compound; space group; theory; result; lab value
Sr4AlGe3; Pmm2, orthorhombic; r2SCAN; "wavelength (dip in reflectance) 410 nm; reflectance (dip in reflectance) 40 %"; -
NaSc(CN2)2; Pbcn, orthorhombic; r2SCAN; volume 12.7 Å³/atom; -
delafossite YbAgO2; -; r2SCAN; "mean Bader basin volume (Ag) 22.9 Å³; mean Bader basin volume (Yb) 12.4 Å³; mean Bader basin volume (O) 13.9 Å³"; -
Fe; Cmcm; r2SCAN; site moments (Fe) 2.89 μB; Fe (γ (fcc), Fm-3m): ordered moment 0.7 μB (for Fe, approximate, metastable γ-Fe at low temperature)